Calculated properties

Compound & System & Method & Remark & E$_{DW}$ [mJ/m²] \\
\hline
the 180° domain wall on (100) in tetragonal PbTi0.583Zr0.417O3 & one random arrangement of 180 sites & LDA on r2SCAN+rVV10 geometries & not checked against measurements & 134 \\